Within r2SCAN-D4//ωB97X-D3(BJ), gas-phase dissociative attachment (e + Zn(SiH3)2 → SiH3 + Zn(SiH3)⁻) (remark: not checked against measurements) is found to have a thermochemical threshold Eth(0 K) of 1.48 eV.
gaseous WOF was studied in r2SCAN-D4//PBE0-D3(BJ), where its energy of the broken-symmetry doublet relative to the quartet equals 33.1 kJ/mol.
V_O in low-density a-InGaZnO4 (5.24 g/cm³) (independent structural model 7 with 168 atoms) was studied in r²SCAN (remark: a learned potential made the glass; not checked against measurements; the RPA puts such levels lower in energy), where its Ec − E(+2/0), lowest-energy site for each charge state equals -0.10 eV.
Within r2SCAN+rVV10//rev-vdW-DF2, the reaction Ir(CH2CHCH2)2* + O* → Ir(CH2CHCH2)(CH2CHCH)* + OH* on the Ir(211) surface (remark: this method puts whole depositions too far uphill) is found to have a reaction energy relative to isolated adsorbed species, without coadsorbate interactions of -0.21 eV.